Simulation summary

second transition state in the aqueous cleavage of the Si-Si bond of SiH2(OH)-SiF3 (a cluster model of silicon) by HF2⁻, 3 further explicit waters, etchant at 1 mol/L, associative path; at this point: Si-Si breaks
functional: ωB97M-V/SMD//B3LYP-D4
bond order (Wiberg) of the Si–Si linkage to the departing fragment: 0.43
intrinsic atomic orbital partial charge on the central silicon atom: 1.25 e
q_IAO(leaving Si): 1.18 e

first transition state in the aqueous oxidation of the Si-Si bond of SiF-Si at a corner of a ten-atom cage cut from silicon and capped with H, as on a (111) face (a cluster model of silicon) by HO2⁻, 3 further explicit waters, etchant at 1 mol/L, multistep oxidation; at this point: Si-O forms and H transfer
functional: ωB97M-V/SMD//B3LYP-D4
bond order (Wiberg) of the Si–Si linkage to the departing fragment: 0.95
intrinsic atomic orbital partial charge on the central silicon atom: 0.65 e
q_IAO(leaving Si): 0.21 e
Si-O WBO (bond being formed): 0.20

second transition state in the aqueous cleavage of the Si-Si bond of SiH2(OH)-SiH3 (a cluster model of silicon) by HF2⁻, 3 further explicit waters, etchant at 1 mol/L, associative path; at this point: Si-Si breaks
functional: ωB97M-V/SMD//B3LYP-D4
bond order (Wiberg) of the Si–Si linkage to the departing fragment: 0.31
intrinsic atomic orbital partial charge on the central silicon atom: 1.33 e
q_IAO(leaving Si): -0.21 e

first transition state in the aqueous cleavage of the Si-Si bond of Si(OH)3-SiH3 (a cluster model of silicon) by F⁻, 1 further explicit water, etchant at 1 mol/L, associative path; at this point: Si-F forms
functional: ωB97M-V/SMD//B3LYP-D4
bond order (Wiberg) of the Si–Si linkage to the departing fragment: 0.89
intrinsic atomic orbital partial charge on the central silicon atom: 1.54 e
q_IAO(leaving Si): 0.30 e
Si-F WBO (bond being formed): 0.19

second transition state in the aqueous cleavage of the Si-Si bond of SiH2(OH)-SiH2OH (a cluster model of silicon) by HF2⁻, 3 further explicit waters, etchant at 1 mol/L, associative path; at this point: Si-Si breaks
functional: ωB97M-V/SMD//B3LYP-D4
bond order (Wiberg) of the Si–Si linkage to the departing fragment: 0.31
intrinsic atomic orbital partial charge on the central silicon atom: 1.32 e
q_IAO(leaving Si): 0.26 e

first transition state in the aqueous cleavage of the Si-Si bond of Si(OH)3-SiH2CH3 (a cluster model of carbon-doped silicon) by OH⁻, 3 further explicit waters, etchant at 1 mol/L, associative path; at this point: Si-O forms
functional: ωB97M-V/SMD//B3LYP-D4
bond order (Wiberg) of the Si–Si linkage to the departing fragment: 0.88
intrinsic atomic orbital partial charge on the central silicon atom: 1.51 e
q_IAO(leaving Si): 0.52 e
Si-O WBO (bond being formed): 0.19

first transition state in the aqueous oxidation of the Si-Si bond of SiH2(OH)-SiH2SiH3 (a cluster model of silicon) by H2O2, 3 further explicit waters, etchant at 1 mol/L, multistep oxidation; at this point: Si-O forms and H transfer
functional: ωB97M-V/SMD//B3LYP-D4
bond order (Wiberg) of the Si–Si linkage to the departing fragment: 0.91
intrinsic atomic orbital partial charge on the central silicon atom: 0.90 e
q_IAO(leaving Si): 0.14 e
Si-O WBO (bond being formed): 0.33

first intermediate in the aqueous cleavage of the Si-Si bond of SiH2(SiH3)-SiH3 (a cluster model of silicon) by F⁻, 1 further explicit water, etchant at 1 mol/L, associative path; at this point: adduct
functional: ωB97M-V/SMD//B3LYP-D4
bond order (Wiberg) of the Si–Si linkage to the departing fragment: 0.98
intrinsic atomic orbital partial charge on the central silicon atom: 0.41 e
q_IAO(leaving Si): 0.35 e
bond order (Wiberg) of the new Si–F linkage: 0.26

second transition state in the aqueous oxidation of the Si-Si bond of SiH2(OH)-SiH2SiH3 (a cluster model of silicon) by peracetic acid, 3 further explicit waters, etchant at 1 mol/L, multistep oxidation; at this point: Si-O forms, Si-Si breaks and O-O breaks
functional: ωB97M-V/SMD//B3LYP-D4
bond order (Wiberg) of the Si–Si linkage to the departing fragment: 0.76
intrinsic atomic orbital partial charge on the central silicon atom: 1.01 e
q_IAO(leaving Si): 0.13 e

the second intermediate in the aqueous cleavage of the Si-Si bond of SiF3-SiH3 (a cluster model of silicon) by HF2⁻, 3 further explicit waters, etchant at 1 mol/L, associative path; at this point: adduct
functional: ωB97M-V/SMD//B3LYP-D4
bond order (Wiberg) of the Si–Si linkage to the departing fragment: 0.81
intrinsic atomic orbital partial charge on the central silicon atom: 1.71 e
q_IAO(leaving Si): 0.18 e

the second transition state in the aqueous cleavage of the Si-Si bond of SiH2(SiH3)-SiH3 (a cluster model of silicon) by F⁻, 1 further explicit water, etchant at 1 mol/L, associative path; at this point: Si-Si breaks
functional: ωB97M-V/SMD//B3LYP-D4
bond order (Wiberg) of the Si–Si linkage to the departing fragment: 0.04
intrinsic atomic orbital partial charge on the central silicon atom: 0.90 e
q_IAO(leaving Si): -0.29 e

first transition state in the aqueous oxidation of the Si-Si bond of SiH2(OH)-SiH2SiH3 (a cluster model of silicon) by HO2⁻, 3 further explicit waters, etchant at 1 mol/L, multistep oxidation; at this point: Si-O forms
functional: ωB97M-V/SMD//B3LYP-D4
bond order (Wiberg) of the Si–Si linkage to the departing fragment: 0.94
intrinsic atomic orbital partial charge on the central silicon atom: 0.89 e
q_IAO(leaving Si): 0.15 e
Si-O WBO (bond being formed): 0.14

first intermediate in the aqueous cleavage of the Si-Si bond of SiHF2-SiH3 (a cluster model of silicon) by HF2⁻, 3 further explicit waters, etchant at 1 mol/L, associative path; at this point: adduct
functional: ωB97M-V/SMD//B3LYP-D4
bond order (Wiberg) of the Si–Si linkage to the departing fragment: 0.92
intrinsic atomic orbital partial charge on the central silicon atom: 1.34 e
q_IAO(leaving Si): 0.28 e

first transition state in the aqueous oxidation of the Si-Si bond of Si(SiH3)(OH)F-SiH3 (a cluster model of silicon) by HO2⁻, 3 further explicit waters, etchant at 1 mol/L, multistep oxidation; at this point: Si-O forms and 2 H transfers
functional: ωB97M-V/SMD//B3LYP-D4
bond order (Wiberg) of the Si–Si linkage to the departing fragment: 0.92
intrinsic atomic orbital partial charge on the central silicon atom: 1.14 e
q_IAO(leaving Si): 0.34 e
Si-O WBO (bond being formed): 0.10

second transition state in the aqueous cleavage of the Si-Si bond of Si(SiH3)2(OH)-SiH3 (a cluster model of silicon) by OH⁻, 1 further explicit water, etchant at 1 mol/L, associative path; at this point: Si-Si breaks
functional: ωB97M-V/SMD//B3LYP-D4
bond order (Wiberg) of the Si–Si linkage to the departing fragment: 0.50
intrinsic atomic orbital partial charge on the central silicon atom: 0.95 e
q_IAO(leaving Si): -0.03 e

the first intermediate in the aqueous cleavage of the Si-Si bond of SiH(GeH3)2-SiH3 (a cluster model of SiGe) by F⁻, 3 further explicit waters, etchant at 1 mol/L, associative path; at this point: adduct
functional: ωB97M-V/SMD//B3LYP-D4
bond order (Wiberg) of the Si–Si linkage to the departing fragment: 0.98
intrinsic atomic orbital partial charge on the central silicon atom: 0.41 e
q_IAO(leaving Si): 0.35 e
bond order (Wiberg) of the new Si–F linkage: 0.26

the first intermediate in the aqueous cleavage of the Si-Si bond of Si(SiH3)F2-SiH3 (a cluster model of silicon) by water (helped by HF), 3 further explicit waters, etchant at 1 mol/L, associative path; at this point: adduct
functional: ωB97M-V/SMD//B3LYP-D4
bond order (Wiberg) of the Si–Si linkage to the departing fragment: 0.92
intrinsic atomic orbital partial charge on the central silicon atom: 1.16 e
q_IAO(leaving Si): 0.32 e
bond order (Wiberg) of the new Si–O linkage: 0.65

first transition state in the aqueous cleavage of the Si-Si bond of Si(SiH3)(SnH3)(OH)-SiH3 (a cluster model of SiGeSn) by water, 3 further explicit waters, in pure water, direct path with no adduct; at this point: Si-O forms, Si-Si breaks and H transfer
functional: ωB97M-V/SMD//B3LYP-D4
bond order (Wiberg) of the Si–Si linkage to the departing fragment: 0.12
intrinsic atomic orbital partial charge on the central silicon atom: 0.95 e
q_IAO(leaving Si): -0.28 e
Si-O WBO (bond being formed): 0.71

second intermediate in the aqueous oxidation of the Si-Si bond of Si(OH)3-SiH3 (a cluster model of silicon) by H2O2 with HCl, 3 further explicit waters, etchant at 1 mol/L, its parts already together, multistep oxidation; at this point: adduct
functional: ωB97M-V/SMD//B3LYP-D4
bond order (Wiberg) of the Si–Si linkage to the departing fragment: 0.88
intrinsic atomic orbital partial charge on the central silicon atom: 1.49 e
q_IAO(leaving Si): 0.32 e

aqueous SiH2-Si on an edge of a ten-atom cage cut from silicon and capped with H, as on a (100) face, before any attack on the bond shown by the dash
functional: ωB97M-V/SMD//B3LYP-D4
bond order (Wiberg) of the Si–Si linkage to the departing fragment: 0.99
intrinsic atomic orbital partial charge on the central silicon atom: 0.24 e
q_IAO(leaving Si): 0.03 e
HOMO level: -9.508 eV
lowest virtual orbital energy εL (possibly a diffuse state): 0.382 eV

first transition state in the aqueous cleavage of the Si-Si bond of Si(OSiH3)3-SiH3 (a cluster model of silicon under its native oxide) by OH⁻, 3 further explicit waters, etchant at 1 mol/L, associative path; at this point: Si-O forms and H transfer
functional: ωB97M-V/SMD//B3LYP-D4
bond order (Wiberg) of the Si–Si linkage to the departing fragment: 0.91
intrinsic atomic orbital partial charge on the central silicon atom: 1.51 e
q_IAO(leaving Si): 0.35 e
Si-O WBO (bond being formed): 0.06

second transition state in the aqueous cleavage of the Si-Si bond of Si(SiH3)2(OH)-SiH3 (a cluster model of silicon) by F⁻, 1 further explicit water, etchant at 1 mol/L, associative path; at this point: Si-Si breaks
functional: ωB97M-V/SMD//B3LYP-D4
bond order (Wiberg) of the Si–Si linkage to the departing fragment: 0.23
intrinsic atomic orbital partial charge on the central silicon atom: 1.06 e
q_IAO(leaving Si): -0.24 e

intermediate in the aqueous cleavage of the Si-Si bond of Si(SiH3)(OH)2-SiH3 (a cluster model of silicon) by H2F3⁻, 3 further explicit waters, etchant at 1 mol/L, associative path; at this point: adduct
functional: ωB97M-V/SMD//B3LYP-D4
bond order (Wiberg) of the Si–Si linkage to the departing fragment: 0.90
intrinsic atomic orbital partial charge on the central silicon atom: 1.15 e
q_IAO(leaving Si): 0.30 e
bond order (Wiberg) of the new Si–F linkage: 0.39

intermediate in the aqueous cleavage of the Si-Si bond of SiH2(OH)-SiH2BH3⁻ (a cluster model of boron-doped silicon) by HF, 3 further explicit waters, etchant at 1 mol/L, associative path; at this point: adduct
functional: ωB97M-V/SMD//B3LYP-D4
bond order (Wiberg) of the Si–Si linkage to the departing fragment: 0.95
intrinsic atomic orbital partial charge on the central silicon atom: 0.85 e
q_IAO(leaving Si): 0.28 e
bond order (Wiberg) of the new Si–F linkage: 0.32

second transition state in the aqueous oxidation of the Si-Si bond of SiH(SiH3)F-SiH3 (a cluster model of silicon) by H2O2, 3 further explicit waters, etchant at 1 mol/L, multistep oxidation; at this point: Si-O forms, Si-Si breaks, O-O breaks and H transfer
functional: ωB97M-V/SMD//B3LYP-D4
bond order (Wiberg) of the Si–Si linkage to the departing fragment: 0.74
intrinsic atomic orbital partial charge on the central silicon atom: 0.88 e
q_IAO(leaving Si): 0.28 e

the first intermediate in the aqueous cleavage of the Si-Si bond of Si(SiH3)2(OH)-SiH3 (a cluster model of silicon) by HO2⁻ (keeping its O-O bond), 3 further explicit waters, etchant at 1 mol/L, associative path; at this point: adduct
functional: ωB97M-V/SMD//B3LYP-D4
bond order (Wiberg) of the Si–Si linkage to the departing fragment: 0.73
intrinsic atomic orbital partial charge on the central silicon atom: 0.79 e
q_IAO(leaving Si): 0.14 e

intermediate in the aqueous cleavage of the Si-Si bond of Si(OH)3-SiH3 (a cluster model of silicon) by water, 4 further explicit waters, in pure water, associative path; at this point: adduct
functional: ωB97M-V/SMD//B3LYP-D4
bond order (Wiberg) of the Si–Si linkage to the departing fragment: 0.89
intrinsic atomic orbital partial charge on the central silicon atom: 1.51 e
q_IAO(leaving Si): 0.30 e

intermediate in the aqueous oxidation of the Si-Si bond of SiH(OSiH3)(SiH3)-SiH3 (a cluster model of silicon's native oxide) by peracetic acid, 3 further explicit waters, etchant at 1 mol/L, multistep oxidation; at this point: adduct
functional: ωB97M-V/SMD//B3LYP-D4
bond order (Wiberg) of the Si–Si linkage to the departing fragment: 0.96
intrinsic atomic orbital partial charge on the central silicon atom: 0.69 e
q_IAO(leaving Si): 0.36 e

the first transition state in the aqueous oxidation of the Si-Si bond of SiH2-Si on an edge of a ten-atom cage cut from silicon and capped with H, as on a (100) face (a cluster model of silicon) by H2O2, 3 further explicit waters, etchant at 1 mol/L, multistep oxidation; at this point: Si-O forms and 2 H transfers
functional: ωB97M-V/SMD//B3LYP-D4
bond order (Wiberg) of the Si–Si linkage to the departing fragment: 0.94
intrinsic atomic orbital partial charge on the central silicon atom: 0.20 e
q_IAO(leaving Si): 0.29 e

intermediate in the aqueous oxidation of the Si-Si bond of Si(OH)F2-SiH3 (a cluster model of silicon) by peracetic acid, 3 further explicit waters, etchant at 1 mol/L, multistep oxidation; at this point: adduct
functional: ωB97M-V/SMD//B3LYP-D4
bond order (Wiberg) of the Si–Si linkage to the departing fragment: 0.85
intrinsic atomic orbital partial charge on the central silicon atom: 1.62 e
q_IAO(leaving Si): 0.28 e

first transition state in the aqueous cleavage of the Si-Si bond of SiF3-Si(SiH3)3 (a cluster model of silicon) by water, 3 further explicit waters, in pure water, associative path; at this point: Si-O forms and H transfer
functional: ωB97M-V/SMD//B3LYP-D4
bond order (Wiberg) of the Si–Si linkage to the departing fragment: 0.88
intrinsic atomic orbital partial charge on the central silicon atom: 1.71 e
q_IAO(leaving Si): -0.28 e
Si-O WBO (bond being formed): 0.25

intermediate in the aqueous oxidation of the Si-Si bond of Si(OH)3-SiH3 (a cluster model of silicon) by HO2⁻, 3 further explicit waters, etchant at 1 mol/L, multistep oxidation; at this point: adduct
functional: ωB97M-V/SMD//B3LYP-D4
bond order (Wiberg) of the Si–Si linkage to the departing fragment: 0.83
intrinsic atomic orbital partial charge on the central silicon atom: 1.52 e
q_IAO(leaving Si): 0.26 e